Simulation summary

Task: estimate the MACE-MPA-0 (machine-learned potential) result for CaRhSiN (P4/nmm, tetragonal) (remark: without LO-TO splitting).
Answer: highest phonon wavenumber at q = 0 (without LO–TO splitting) 857 1/cm

Task: estimate the PET-OMat-S (machine-learned potential) result for TlGeSbBr6 (P312) (remark: without LO-TO splitting).
Answer: highest phonon wavenumber at q = 0 (without LO–TO splitting) 171 1/cm

Task: estimate the PBEsol result for InAl4Sb5 (I-4m2) (remark: without LO-TO splitting).
Answer: highest phonon wavenumber at q = 0 (without LO–TO splitting) 328 1/cm

Task: estimate the PBEsol result for Mg2Au2Ag (P4/mbm, tetragonal) (remark: without LO-TO splitting).
Answer: highest phonon wavenumber at q = 0 (without LO–TO splitting) 306 1/cm

Q: What does PET-OMat-S (machine-learned potential) give for Pd6AuIn8 (R-3, rhombohedral) (remark: without LO-TO splitting)?
A: The highest phonon wavenumber at q = 0 (without LO–TO splitting) is 178 1/cm.

Q: What does PBEsol give for Zr4Zn3Al (P4/mmm, tetragonal) (remark: without LO-TO splitting)?
A: The highest phonon wavenumber at q = 0 (without LO–TO splitting) is 296 1/cm.

Q: What does PET-OMat-S (machine-learned potential) give for AgAuPdSn (F-43m) (remark: without LO-TO splitting)?
A: The highest phonon wavenumber at q = 0 (without LO–TO splitting) is 127 1/cm.

Q: What does PET-OMat-S (machine-learned potential) give for Co2AgAl (P3m1) (remark: without LO-TO splitting)?
A: The highest phonon wavenumber at q = 0 (without LO–TO splitting) is 312 1/cm.

Q: What does MACE-MPA-0 (machine-learned potential) give for ordered AgAlS0.5Se1.5 (C2, monoclinic) (remark: without LO-TO splitting)?
A: The highest phonon wavenumber at q = 0 (without LO–TO splitting) is 386 1/cm.

Task: estimate the SevenNet-l3i5+D3(BJ) (machine-learned potential) result for RhAl3S6 (R-3, rhombohedral) (remark: without LO-TO splitting).
Answer: highest phonon wavenumber at q = 0 (without LO–TO splitting) 383 1/cm

Q: What does PET-OMat-S (machine-learned potential) give for TiTaMo2 (P4mm, tetragonal) (remark: without LO-TO splitting)?
A: The highest phonon wavenumber at q = 0 (without LO–TO splitting) is 263 1/cm.

Q: What does PET-MAD-S 1.6 (machine-learned potential) give for ordered Hg0.5Zn0.5S (Pmn2_1, orthorhombic) (remark: without LO-TO splitting)?
A: The highest phonon wavenumber at q = 0 (without LO–TO splitting) is 316 1/cm.

Q: What does PBEsol give for MgPt2Ga (P6_3/mmc, hexagonal) (remark: without LO-TO splitting)?
A: The highest phonon wavenumber at q = 0 (without LO–TO splitting) is 266 1/cm.

Q: What does MACE-MPA-0 (machine-learned potential) give for Rb2Hg2SnI4 (I4/mmm) (remark: without LO-TO splitting)?
A: The highest phonon wavenumber at q = 0 (without LO–TO splitting) is 98 1/cm.

Task: estimate the PBEsol result for MgIrAgIn (F-43m, cubic) (remark: without LO-TO splitting).
Answer: highest phonon wavenumber at q = 0 (without LO–TO splitting) 257 1/cm

Q: What does PET-OMAD-S (machine-learned potential) give for CaPd2GaGe (P4/nmm) (remark: without LO-TO splitting)?
A: The highest phonon wavenumber at q = 0 (without LO–TO splitting) is 234 1/cm.